First-principles data

r²SCAN+rVV10 predicts that cubic perovskite RbPbCl3 [Pm-3m] has a shear modulus of 10 GPa and a Young's modulus of 26 GPa. r²SCAN+U gives Ir$_{2}$NiO$_{5}$ [Cm] a largest atomic moment of 1.65 μB, a magnetisation of 0.00 T, a size of the spin polarisation at Fermi level of 0.00 % and a lead of parallel spins over the best other order of -85 meV per magnetic atom. r²SCAN+rVV10 gives RuNF$_{2}$ [P2$_{1}$/c] a calculated band gap of 1.2 eV. r²SCAN+rVV10 predicts that YHfSnN3 [Pnma] has a volume of 16 Å³ per atom. DFT-r2SCAN predicts that MnP-type PdSi [Pnma] has a net magnetic moment of 0.0 μB per atom. DFT-r2SCAN gives melilite-type Al$_{2}$Sr$_{2}$SiO$_{7}$ a volume of 13 Å³ per atom. r²SCAN+rVV10 gives TaO2(NO3) [C2/c] a formation energy of -1.6 eV per atom. r²SCAN+rVV10 predicts that Bi$_{3}$Ag [Im-3m] has a volume of 30 Å³ per atom. r²SCAN+U predicts that Ti$_{2}$ZrO$_{5}$ [C2/m] has a largest atomic moment of 0.59 μB, a magnetisation of 0.00 T and a lead of parallel spins over the best other order of -48 meV per magnetic atom. DFT-r2SCAN predicts that GaCu$_{2}$ [P6$_{3}$/mmc] (NM calculation) has a volume of 13 Å³ per atom. r²SCAN+U predicts that Fe$_{2}$Ca$_{3}$Si$_{4}$O$_{14}$ [C2/c] has a density of 3.48 g/cm³ and an energy above competing phases of 46 meV/atom. DFT-r2SCAN gives Ba$_{2}$Sb$_{2}$Te$_{5}$(102) [P2$_{1}$] a surface energy of 0.3 J/m². DFT-r2SCAN gives MgSc3GeN5 [P3m1] a net magnetic moment of 0.0 μB per atom. DFT-r2SCAN predicts that Ba$_{5}$B$_{3}$O$_{9}$Br [C222$_{1}$] has a formation energy of -3.0 eV per atom. DFT-r2SCAN predicts that Ta$_{4}$B$_{3}$ [I-43d] has a volume of 13 Å³ per atom. DFT-r2SCAN predicts that Mg5Si [R-3m] has a density of 1.97 g/cm³, an energy above competing phases of 200 meV/atom, a cohesive energy of 2.11 eV/atom and a states at Fermi level of 0.36 per eV per atom. r²SCAN+U gives MnCoGdSrO$_{6}$ [P1] a density of 6.75 g/cm³ and an energy above competing phases of 37 meV/atom. DFT-r2SCAN predicts that HoBaLi$_{3}$O$_{4}$ [Pc] (remark: 4f moments left out) has a net magnetic moment of 0.0 μB per atom. DFT-r2SCAN gives Ru$_{2}$SrO$_{4}$ [I4$_{1}$md] (NM calculation) a volume of 14 Å³ per atom. r²SCAN+rVV10 predicts that Hg2ICl [P-421m] has a density of 7.20 g/cm³, an energy above competing phases of 198 meV/atom and a cohesive energy of 1.38 eV/atom. derived from diffusion Monte Carlo on cohesion (with LDA's fixed nodes) and from the RPA on formation and cohesion (on r²SCAN's orbitals) predicts that C$_{2}$N$_{2}$Se$_{2}$ [P2$_{1}$2$_{1}$2$_{1}$] has a shortfall of the RPA's cohesive energy of 0.21 eV per atom. r²SCAN+rVV10 predicts that MnTiSc$_{3}$P$_{5}$ [R3m] has a density of 3.81 g/cm³, an energy above competing phases of 32 meV/atom, a cohesive energy of 5.25 eV/atom and a states at Fermi level of 0.28 per eV per atom. r²SCAN+rVV10 predicts that IrCdIn [Pmmm] has a shear modulus of 56 GPa and a Young's modulus of 146 GPa. DFT-r2SCAN gives Mn$_{2}$CaN$_{3}$ [P2/c] a largest atomic moment of 2.54 μB, a magnetisation of 0.00 T and a lead of parallel spins over the best other order of -318 meV per magnetic atom. r²SCAN+U+rVV10 predicts that CoWO3(CO3) [No. 14] has a largest atomic moment of 2.59 μB, a magnetisation of 0.00 T and a lead of parallel spins over the best other order of -2 meV per magnetic atom. DFT-r2SCAN predicts that IrZrYO$_{6}$ [Pbca] has a volume of 12 Å³ per atom. r²SCAN+rVV10 gives Au$_{2}$CoTe$_{5}$ [P-1] a volume of 26 Å³ per atom. DFT-r2SCAN predicts that the (010) surface of NaInSnO4 [Pmc21] has a surface energy of 0.9 J/m². r²SCAN+rVV10 gives ScHfC$_{2}$N$_{5}$ [P-1] a formation energy of -1.1 eV per atom. r²SCAN+U predicts that TiHf$_{2}$O$_{5}$ [P1] has a largest atomic moment of 1.09 μB and a magnetisation of 0.00 T. DFT-r2SCAN gives MgFe2O4 [I-43d] a density of 2.86 g/cm³, an energy above competing phases of 235 meV/atom and a cohesive energy of 5.05 eV/atom. Experiment gives MgFe2O4 (cubic, Fd-3m) a density of 4.52 g/cm³. DFT-HSE06 gives MoH$_{2}$F$_{8}$ [C2] a calculated least direct gap of 5.50 eV.